Q: What does r2SCAN give for cubic Y$_{6}$Mg$_{23}$Ru (Fm$\bar{3}$m)?
A: The ε″ (interband, 0.5 eV) is 122, the ε″ (interband, 0.75 eV) is 81, the ε″ (interband, 1 eV) is 50, the ε″ (interband, 1.25 eV) is 51, the ε″ (interband, 1.5 eV) is 29 and the ε″ (interband, 2 eV) is 19.

Task: estimate the r²SCAN+rVV10 result for LiGaPaCl6 (P-31c).
Answer: energy above the convex hull 64 meV/atom, cohesive energy 4.06 eV/atom, density 3.49 g/cm^3 and formation energy E$_{f}$ calculated with spin–orbit coupling (SOC) -1.899 eV/atom

Q: What does r²SCAN+rVV10 give for monoclinic YIn$_{3}$Te$_{6}$ (P2$_{1}$/m)?
A: The calculated minimum direct band gap is 0.42 eV and the calculated band gap including spin-orbit coupling is 0.18 eV.

Q: What does HSE06 give for cubic ordered Rb$_{0.25}$Li$_{0.75}$TaO$_{3}$ (Im$\bar{3}$)?
A: The calculated band gap is 4.4 eV.

Task: estimate the r2SCAN result for tetragonal FeRh$_{2}$Ir (I4/mmm).
Answer: compression modulus 267 GPa

Task: estimate the r2SCAN result for orthorhombic InF$_{3}$ (Pnma).
Answer: electron effective mass 0.51 m_0

Task: estimate the r2SCAN result for TiNb2Mo6 (P-1).
Answer: Ti-site V$_{zz}$ 1.44 ×10²¹ V/m², EFG asymmetry parameter η at the Ti site 0.19, unsigned quadrupole coupling constant (QCC) of Ti 8.58 MHz, highest Ti NQR frequency 1.83 MHz, Nb-site V$_{zz}$ 2.05 ×10²¹ V/m² and EFG asymmetry parameter η at the Nb site 0.47

Q: What does r2SCAN give for monoclinic Sc$_{4}$RuBi (C2/c)?
A: The d(log moment)/d(log volume) is 2.08 and the bulk modulus under hydrostatic loading is 54.3 GPa.

Q: What does r2SCAN give for tetragonal YCoSb$_{2}$ (P4/nmm)?
A: The G-modulus is 43.9 GPa, the Young's modulus of elasticity is 111 GPa, the Poisson ratio is 0.26, the density is 7.29 g/cm^3, the bulk modulus under hydrostatic loading is 77.2 GPa and the universal anisotropy index A^U is 0.12.

Q: What does r2SCAN give for LaIr2B2C (I4/mmm)?
A: The average net Bader charge per La atom is 1.74 e, the average net Bader charge per Ir atom is -0.59 e, the average net Bader charge per B atom is 0.85 e and the average net Bader charge per C atom is -2.25 e.

Q: What does r2SCAN give for orthorhombic La$_{3}$Rh$_{7}$P$_{2}$ (Cmmm)?
A: The 450 nm reflectance is 52 %, the 550 nm reflectance is 54 %, the 633 nm reflectance is 58 % and the 650 nm reflectance is 58 %.

Task: estimate the r2SCAN result for orthorhombic Sc$_{6}$Ni$_{2}$In (Immm).
Answer: L* (CIELAB colour) 77, CIELAB a* (+ red, − green) 2, CIELAB b* (+ yellow, − blue) 3 and C*$_{ab}$ 4

Task: estimate the r2SCAN result for monoclinic AgInMoO$_{5}$ (C2/c).
Answer: Mo–O nearest-neighbor distance 1.77 Å, In–O nearest-neighbor distance 2.01 Å and Ag–O nearest-neighbor distance 2.22 Å

Task: estimate the r2SCAN result for tetragonal Sc$_{3}$MgPt$_{4}$ (P4/mmm).
Answer: D(E$_{F}$) 0.49 per eV per atom

Task: estimate the r²SCAN+rVV10 result for monoclinic C$_{16}$H$_{13}$Br$_{2}$NO (P2$_{1}$/m).
Answer: H–O nearest-neighbor distance 1.02 Å, C–H nearest-neighbor distance 1.08 Å, C–N nearest-neighbor distance 1.31 Å, C–O nearest-neighbor distance 1.32 Å, minimum C–C interatomic distance 1.38 Å and C–Br nearest-neighbor distance 1.89 Å

Task: estimate the r²SCAN+rVV10 shifted to the HSE06 gap result for triclinic C$_{10}$H$_{17}$NO$_{3}$S (P$\bar{1}$).
Answer: direct absorption onset at α = 1 μm⁻¹ 5.16 eV, calculated excess of the optical onset over the energy gap 0.00 eV, direct absorption onset at α = 10 μm⁻¹ 5.19 eV, coefficient of direct absorption for 589 nm light 0.00 per μm and theoretical maximum power conversion efficiency of a 0.5 μm thick solar cell from direct absorption 0.0 %

Task: estimate the r2SCAN result for tetragonal YRuAsO (P4/nmm).
Answer: 450 nm reflectance 40 %, 550 nm reflectance 48 %, 633 nm reflectance 44 % and 650 nm reflectance 43 %

Task: estimate the r2SCAN result for orthorhombic Y$_{3}$Co$_{4}$Ge$_{4}$ (Immm).
Answer: average volume per atom 17 Å³/atom

Task: estimate the r2SCAN result for cubic ordered ZnSe$_{0.25}$S$_{0.75}$ (P$\bar{4}$3m).
Answer: electron DOS mass m$_{de}$ 0.19 m_0, effective density of states in the conduction band at 300 K 2e+18 cm⁻³, ΔE to next CB 0.96 eV, hole effective mass m$_{p}$* 0.74 m_0, density of states effective mass of holes 2.2 m_0 and effective density of states in the valence band at 300 K 8e+19 cm⁻³

Q: What does r2SCAN give for monoclinic Ag$_{7}$Au$_{2}$In$_{2}$ (C2/m)?
A: The enthalpy of formation is 0.0 eV/atom.

Task: estimate the HSE06 result for Pd2PtSe4 (Imma).
Answer: calculated band gap including spin-orbit coupling 0.00 eV

Task: estimate the r2SCAN result for tetragonal SrPt$_{2}$AlSn (P4/nmm).
Answer: Pt–Al nearest-neighbor distance 2.55 Å, Pt–Sn nearest-neighbor distance 2.67 Å and Sr–Sn nearest-neighbor distance 3.40 Å

Task: estimate the r2SCAN result for hexagonal Ca$_{4}$Cu$_{3}$Zn$_{2}$As$_{5}$ (P6$_{3}$/mmc).
Answer: mean atoms-in-molecules (AIM) basin volume for Ca 13.7 Å3, mean atoms-in-molecules (AIM) basin volume for Cu 17.1 Å3, mean atoms-in-molecules (AIM) basin volume for Zn 15.2 Å3 and mean atoms-in-molecules (AIM) basin volume for As 29.2 Å3

Task: estimate the r²SCAN + SOC result for lorándite TlAsS$_{2}$.
Answer: hole-band spin splitting 0.00 meV, valence-band spin-splitting coefficient α 0.00 eV Å, SOC-induced conduction-band spin splitting 0.00 meV and SOC-induced spin-splitting parameter α (conduction band) 0.00 eV Å

Task: estimate the r²SCAN+U+rVV10 shifted to the HSE06 gap result for monoclinic Zn$_{2}$MnBr$_{8}$ (C2/m).
Answer: refractive index (589 nm, 35° from c) 0.68, index of refraction for b-polarized light (589 nm) 0.47 and real part of the refractive index at 589 nm with the electric field 34° off the a axis 2.15

Q: What does r2SCAN give for La3Al11 (Immm)?
A: The unscreened Drude plasma frequency ħω_p is 3.59 eV, the lowest principal unscreened plasma frequency is 3.41 eV, the position of the lowest plasmon resonance is 13.76 eV, the quasi-static Q$_{LSPR}$ (−ε$_{1}$/ε$_{2}$) at 633 nm is 0.27, the opaque-surface solar absorptance α$_{sol}$ is 33 % and the luminous transmittance T$_{lum}$ for a 10 nm thin film is 16 %.

Q: What does r2SCAN give for monoclinic TiPd$_{3}$In (C2/c)?
A: The ε″ (interband, 0.5 eV) is 71, the ε″ (interband, 0.75 eV) is 55, the ε″ (interband, 1 eV) is 34, the ε″ (interband, 1.25 eV) is 29, the ε″ (interband, 1.5 eV) is 28 and the ε″ (interband, 2 eV) is 22.

Task: estimate the r2SCAN result for tetragonal SrCuAgSn$_{2}$ (I$\bar{4}$m2).
Answer: calculated band gap 0.0 eV

Task: estimate the r2SCAN result for orthorhombic Mg$_{5}$HfPt$_{6}$ (Cmmm).
Answer: mean atoms-in-molecules (AIM) basin volume for Mg 5.2 Å3, mean atoms-in-molecules (AIM) basin volume for Hf 12.1 Å3 and mean atoms-in-molecules (AIM) basin volume for Pt 25.6 Å3

Task: estimate the r2SCAN result for orthorhombic YZrRu$_{6}$B$_{4}$ (Pmmm).
Answer: average volume per atom 13 Å³/atom

Task: estimate the r2SCAN result for orthorhombic BaMg$_{4}$In (Cmcm).
Answer: second-order elastic constant C$_{11}$ 59.5 GPa, second-order elastic constant C$_{12}$ 17.5 GPa, second-order elastic constant C$_{13}$ 25.6 GPa, second-order elastic constant C$_{22}$ 67.5 GPa, second-order elastic constant C$_{23}$ 10.1 GPa and second-order elastic constant C$_{33}$ 44.2 GPa

Q: What does r2SCAN give for orthorhombic HfCrB$_{4}$ (Cmmm)?
A: The enthalpy of formation is -0.7 eV/atom.